zinc blende Al0.75Sc0.25N with Be on 12.5% of the cation sites and compensating vacancies on 4.17% of the N sites (stress-free, one quasi-random Al30Sc12Be6N46 cell) was studied in r2SCAN+rVV10, where its mean Bader charge of Al equals 2.48 e, its mean Bader charge of Sc equals 1.86 e, its mean Bader charge of Be equals 1.71 e and its mean Bader charge of N equals -2.33 e.

Mg/Sn co-substituted wurtzite AlN with cation-site fractions of 25% Mg and 25% Sn (fully relaxed, single Al₂₄Mg₁₂Sn₁₂N₄₈ SQS) was studied in r2SCAN+rVV10, where its mean Bader charge of Al equals 2.49 e, its mean Bader charge of Mg equals 1.70 e, its mean Bader charge of Sn equals 2.00 e and its mean Bader charge of N equals -2.17 e.